compound; symmetry; case; functional; ⁶⁹Ga nuclear quadrupole coupling eQV_zz/h [MHz]; ∫(ρ↑ − ρ↓) dV over the atom's Voronoi cell [electrons]
α-GaN; -; Li–Li complex (Li(i)–Li(Ga)), charge 0, spin 1/2, about Cs symmetry, nucleus: Ga with 4 N at 1.94 to 1.95 Å, 4.37 Å from the atom with the most spin, mean of 2 alike; PBEsol on HSE06 geometries; 2.97; 0.001
β-Ga2O3; C2/m; Zr–Ca complex (Zr(Ga)–Ca(Ga)), charge +1, spin 1/2, on the Ga site with 6 O at a mean 2.00 Å and the Ga site with 6 O at a mean 2.00 Å, about C1 symmetry, nucleus: Ga with 4 O at 1.80 to 1.91 Å, 1.91 Å from the atom with the most spin; PBEsol on HSE06 geometries; 28.6; -0.003